DFT-r2SCAN predicts that a Zn atom (bonded to 4 O; to 5 O without the defect; 2.51 Å from the defect) at interstitial H (charge -1; as a hydroxyl; nearest metals Zn at 2.5 Å, In at 2.5 Å, Zn at 2.5 Å, In at 2.6 Å and Zn at 2.6 Å) in amorphous InGaZnO4 (cooled at 3 K/ps) (remark: not checked against measurements; a learned potential made the glass; it may ionize in a larger cell; metals trap two of the electrons, and in HSE06 such forms are almost never as stable as charge +1; includes a lasting rearrangement of the glass; without the cell's charged background, about 0.2 eV higher per unit of positive charge; with the core hole its sign may differ) has a Zn 1s binding energy shift in the initial-state approximation, relative to the Zn mean in the pristine film of 0.27 eV and a Zn 1s binding energy shift in the initial-state approximation, relative to the same atom without the defect of 0.10 eV.
DFT-r2SCAN gives a Zn atom (bonded to 4 O; to 3 O without the defect; 2.50 Å from the defect) at interstitial H (charge -1; as a hydroxyl; nearest metals Zn at 2.5 Å, Zn at 2.5 Å, Zn at 2.6 Å, Zn at 2.6 Å and Zn at 2.9 Å) in amorphous Ga-Zn-O with Ga:Zn = 1:5 (remark: not checked against measurements; a learned potential made the glass; it may ionize in a larger cell; metals trap two of the electrons, and in HSE06 such forms are almost never as stable as charge +1; includes a lasting rearrangement of the glass; without the cell's charged background, about 0.2 eV higher per unit of positive charge; with the core hole its sign may differ) a Zn 1s binding energy shift in the initial-state approximation, relative to the Zn mean in the pristine film of -0.29 eV and a Zn 1s binding energy shift in the initial-state approximation, relative to the same atom without the defect of -0.94 eV.